First-principles data

compound; symmetry; system; functional; remark; formation energy [eV]; expt.
Hf3CuZn8; Cm; neutral zinc vacancy (VZn) (site 2 of 4), 36-atom host supercell, chemical potentials taken from the elemental phases; PET-OMAD-S (machine-learned potential); -; 1.73; -
CaScCu2Ge2; P-3m1; neutral scandium vacancy (VSc), 24-atom host supercell, chemical potentials taken from the elemental phases; DFT-r2SCAN; -; 3.03; -
ZnGa2SnN4; Pmm2; neutral native nitrogen interstitial (N_{i}), 32-atom host supercell, chemical potentials taken from the elemental phases; DFT-r2SCAN; -; 3.70; -
BaRh2Zn; R3m; neutral zinc vacancy (VZn), 32-atom host supercell, chemical potentials taken from the elemental phases; PET-OMat-S (machine-learned potential); -; 1.95; -
Pb5CdS3Se3; Pmm2; neutral lead vacancy (VPb) (site 4 of 5), 24-atom host supercell, chemical potentials taken from the elemental phases; r²SCAN+rVV10; doubtful: it includes the strain energy of another functional's geometry; 2.70; -
Hf2Fe7; C2/m; neutral hafnium vacancy (VHf), hafnium-rich, 36 atoms/cell; DFT-r2SCAN; -; 4.49; -
ScPtPd2; P4/mmm; neutral platinum antisite on the palladium site (PtPd), 32-atom host supercell, chemical potentials taken from the elemental phases; DFT-r2SCAN; -; -0.31; -
Rh; -; neutral monovacancy (VRh), 27-atom host supercell, chemical potentials taken from the elemental phases; MEAM (force field); -; 2.70; Rh (Fm-3m): vacancy formation energy 1.71 eV
SrAgSi; P63/mmc; neutral C interstitial, 24-atom cell, from the pure elements; DFT-PBEsol; -; 2.17; -
BaCu2GeS4; P3121; neutral sulfur vacancy (VS) (site 2 of 2), 24-atom host supercell, chemical potentials taken from the elemental phases; DFT-PBEsol; -; 1.95; -
La3TiPd12; P4/mmm; neutral lanthanum vacancy (VLa) (site 2 of 2), 32-atom host supercell, chemical potentials taken from the elemental phases; DFT-r2SCAN; -; 4.82; -
Au3In4Sb2; P3m1; neutral gold vacancy (VAu) (next to 7 In and 1 Sb), 36-atom host supercell, chemical potentials taken from the elemental phases; r²SCAN+D4; doubtful: it includes the strain energy of another functional's geometry; 0.99; -
PdAu3; Pmm2; neutral palladium antisite on the gold site (PdAu) (site 2 of 3), gold-rich, 32 atoms/cell; MACE-MPA-0 (machine-learned potential); -; 0.17; -
K2SiH6; Fm-3m; neutral fluorine interstitial (F_{i}), 36-atom host supercell, chemical potentials taken from the elemental phases; DFT-PBEsol; -; -3.25; -
LaHf2Ir2; I4/mmm; neutral native lanthanum interstitial (La_{i}), 25-atom host supercell, chemical potentials taken from the elemental phases; DFT-PBEsol; -; 2.96; -
CaPtPdGa2; I-4m2; neutral Ca vacancy, 25-atom cell, from the pure elements; DFT-HSE06; doubtful: it includes the strain energy of another functional's geometry; 2.90; -